At the r2SCAN+U level, a neutral Cr vacancy in CrF3 [R-3c] (Cr-rich) shows an energy of formation of 11.20 eV.

According to r2SCAN+rVV10, the Cd2Sn2SbP3(20-1) surface [C2] (terminated by a half layer of P, with Sn beneath, from the bulk band edges) has an ionization potential (IP) of 4.86 eV.

According to r2SCAN+rVV10, the (011) surface of SrSn4Te5 [Immm] (ending in half a plane of Te over Sn, Te, Sn, Te and Sr, from the bulk band edges) has an electron affinity of 4.00 eV.

According to HSE06, a N atom occupying a Se lattice site (NSe) in Sc2Se2S [C2/m] has a (0/-) defect level above the top of the valence band of 0.01 eV and a (0/-) defect level below the bottom of the conduction band of 1.52 eV.

According to PBE0, the vacancy–Mg complex (VO–MgHf) in baddeleyite-type hafnia (remark: the host may rearrange around Mg_Hf–v_O(+2)) has a (2+/0) defect level above the top of the valence band of 1.35 eV.

At the r2SCAN+rVV10 with HSE06 band edges level, an O atom occupying a S lattice site (OS) in silicon disulfide [P21/c] (4e site (0.25, 0.14, 0.49)) shows an emission bandwidth at room temperature for electron capture by a center of charge +1 of 0.41 eV.

According to r2SCAN+U, the (011) surface of MnFe(BO3)2 [P-1] (ending in 2 O over MnFeB2O2) has a magnetization integrated within the sphere around each topmost Fe atom of 3.89 μ_B and a magnetization integrated within the sphere around each topmost Mn atom of 3.28 μ_B.

At the r2SCAN level, Sr3NiRhO6 [R-3c] shows a formation energy of -2.17 eV per atom.